Simulation summary

We ran rev-vdW-DF2 on LaLuO2Bi2S4 (space group Imma, #74) and found that its ΔH_mix relative to LuOBiS2 (P4/nmm) and LaOBiS2 (P4/nmm) is 3.331 meV/atom.